First-principles data

At the r²SCAN+rVV10//rev-vdW-DF2 level, the surface reaction BN(ads) → B(ads) + N(ads) on Ru(10-15) (remark: not checked against measurements) shows a reaction energy relative to isolated adsorbed species, without coadsorbate interactions of -0.01 eV.
At the optB88-vdW//r²SCAN+rVV10 level, the reaction O-H* + Ru(EtCp)(dmpd) → O-Ru(dmpd)* + EtCpH (Ru(EtCp)(dmpd) = (2,4-dimethylpentadienyl)(ethylcyclopentadienyl)ruthenium) on a-SiO2 slab with 4.1 surface OH per nm² (slab cell with a surface area of 1.45 nm²) (remark: not checked against measurements; one patch of a glass that a learned potential made; the slab has a lower form) shows a reaction energy with the products still adsorbed, referenced to the separated reactants of -0.75 eV, an overall energy change of reaction from isolated reactants to isolated products of 0.97 eV and a desorption energy of the gaseous by-product of 1.72 eV.
At the optB88-vdW//rev-vdW-DF2 level, the reaction Ir(CO)2* → Ir(CO)* + CO* on Ir(211) (remark: this method puts whole depositions too far uphill) shows a reaction energy relative to isolated adsorbed species, without coadsorbate interactions of -0.35 eV.
According to r²SCAN+rVV10//rev-vdW-DF2, the decomposition of surface-bound MoOI to surface-bound MoI and oxygen adatom on Mo(111) (remark: this method puts whole depositions too far uphill) has a reaction energy relative to isolated adsorbed species, without coadsorbate interactions of 0.25 eV.
According to RPBE//rev-vdW-DF2, the dissociation of adsorbed CH3NH into adsorbed CH3 and NH on the Si-terminated CoSi2(111) surface (remark: not checked against measurements) has a reaction energy relative to isolated adsorbed species, without coadsorbate interactions of 0.37 eV.
At the optB88-vdW//r²SCAN+rVV10 level, the reaction O-H* + HfCl4 → O-HfCl3* + HCl on TiN(111), with a full layer of O in the places of the next N, and H on one O in three (0.93 nm² cell) (remark: not checked against measurements; other bonds change too) shows a reaction energy with the products still adsorbed, referenced to the separated reactants of -1.57 eV, an overall energy change of reaction from isolated reactants to isolated products of -1.27 eV and a desorption energy of the gaseous by-product of 0.30 eV.
According to RPBE//rev-vdW-DF2, Cl elimination from adsorbed cyclo[CH(SiCl3)CHCHCHCH] to adsorbed cyclo[CH(SiCl2)CHCHCHCH] plus adsorbed Cl on the Si-terminated TaSi2(10-12) surface (remark: not checked against measurements) has a reaction energy relative to isolated adsorbed species, without coadsorbate interactions of -0.28 eV.
According to ωB97M-V//r²SCAN+rVV10, the etch step (*Si)3SiH + Cl2(g) → (*Si)2SiHCl + *SiCl (Cl2 breaking the Si-Si back bond) on Si(111) covered by 1 ML H (one per top Si atom) (A = 1.15 nm² per surface cell) (remark: not checked against measurements; a ligand bridges two atoms, which the equation doesn't show; other bonds change too) has a reaction energy referenced to the separated reactants of -0.71 eV.
At the RPBE//rev-vdW-DF2 level, the reaction PF* → F* + P* on Rh(111) (remark: not checked against measurements) shows a reaction energy relative to isolated adsorbed species, without coadsorbate interactions of 0.67 eV.
At the optB88-vdW//r²SCAN+rVV10 level, the reaction N-H* + Ru(tmm)(CO)3 → N-Ru(CO)3(tmm·H)* (Ru(tmm)(CO)3 = tricarbonyl(trimethylenemethane)ruthenium) at a full inhibitor layer of dichlorodimethylsilane (bound by SiMe2Cl2 + H* → SiC2H6Cl* + HCl; 2.6 per nm²) on amorphous Si3N4 with 4.3 NH2 and 4.3 NH per nm² (1.16 nm² cell) (remark: not checked against measurements; its edge-sharing tetrahedra may be unusually reactive; one patch of a glass that a learned potential made; the slab has a lower form) shows a reaction energy with the products still adsorbed, referenced to the separated reactants of 1.89 eV.
At the r²SCAN on r²SCAN+rVV10 geometries level, the reaction Al-O + NH3 → Al-NH2 + H-O of one molecule with one Al-O bond in Al2O3 (amorphous) (single 1.83 Å bond picked for low TS energy, attacked Al 5-fold coordinated by O, leaving O 3-fold coordinated by Al with its other bonds at 118° and 148° to this one) (remark: the same calculation in r2SCAN+rVV10 missed its lab check on reaction energies; a learned potential made the glass; other bonds change too; the search is unsure in glasses with a metal; includes a lasting rearrangement of the glass) shows a ΔE_rxn (vs. free molecule + empty glass, negative = favourable) of 0.41 eV.
At the rev-vdW-DF2//r²SCAN+rVV10 level, the reaction Ru(tmm)(CO)3 → C7H5O3Ru* + H* (by C-H scission; Ru(tmm)(CO)3 = tricarbonyl(trimethylenemethane)ruthenium) on bare Co(0001) surface (slab cell with a surface area of 0.84 nm²) (remark: not checked against measurements) shows a reaction energy with the products still adsorbed, referenced to the separated reactants of -2.62 eV.
At the RPBE//rev-vdW-DF2 level, the dissociation of adsorbed Ti(CH3)Cl into adsorbed Ti(CH3) and adsorbed Cl on the Si-terminated (021) surface of C49-TiSi2 (indexed with a < c < b) (remark: this method puts whole depositions too far uphill) shows a reaction energy relative to isolated adsorbed species, without coadsorbate interactions of 0.34 eV.
At the ωB97M-V//r²SCAN+rVV10 level, the reaction O-H* + SnCl4 → O-SnCl3* + HCl on a-HfO2 slab with 6.7 surface OH per nm² (slab cell with a surface area of 1.19 nm²) (remark: not checked against measurements; one patch of a glass that a learned potential made) shows a reaction energy with the products still adsorbed, referenced to the separated reactants of -0.63 eV, an overall energy change of reaction from isolated reactants to isolated products of -0.56 eV and a desorption energy of the gaseous by-product of 0.07 eV.